orthorhombic Rb₂H₂SeO₂Cl₄ (space group Cmc2₁, #36) by PBEsol → calculated widest band gap in the vicinity of the Fermi level 2.830 eV, calculated HOMO-LUMO gap 2.830 eV
SrCO3 (space group P21/m), (010) surface, 7.6 Å film by LDA → CBM depth below vacuum 2.36 eV